Calculations on a zinc atom occupying an aluminum lattice site in MoAlSi [P3$_{2}$12] (substituted fraction x = 1/9) with DFT (PBEsol) yield an energy of substitution of 1.01 eV. With DFT (r2SCAN), we obtain for a (0001) slab of quartz (SiO$_{2}$) [P3$_{2}$21] (9.1-Å-thick slab) an ionization potential (IP) of 8.74 eV. In the lab, SiO2 (amorphous) shows an ionisation energy of 9.4 eV. Calculations on ordered Hf$_{0.5}$ZrTi$_{0.5}$S$_{3}$O [C2] with DFT (PBEsol) yield a volume of 21.3 A^3/atom. Calculations on AlZr [P$\bar{6}$m2] with vdW-DF (remark: doubtful: it includes the strain energy of another functional's geometry) yield an enthalpy of formation of -0.23 eV atom⁻¹. Experiment gives AlZr (Cmcm) a formation enthalpy of -85 kJ/mol. With MEAM (force field), we obtain for the MoPt2-type VPt$_{2}$(0 1 0) surface (3.8-Å-thick slab) a surface energy γ of 3.13 J/m2. With MACE-MPA-0 (machine-learned potential), we obtain for the (11-20) surface of Cd2SSe [R3m] (6.4 Å film) a surface energy γ of 0.31 J/m2. Calculations on the ordered K$_{0.5}$Na$_{0.5}$H(1 1 0) surface [P4/mmm] (7.7-Å-thick slab) with DFT (PBEsol) yield a calculated minimum direct band gap of 2.886 eV. With vdW-DF-C09, we obtain for a zirconium atom occupying a tantalum lattice site in ordered LiTa$_{0.5}$Nb$_{0.5}$O$_{3}$ [R$\bar{3}$] (substituted fraction x = 1/4) (remark: doubtful: it includes the strain energy of another functional's geometry) an energy of substitution of 1.49 eV.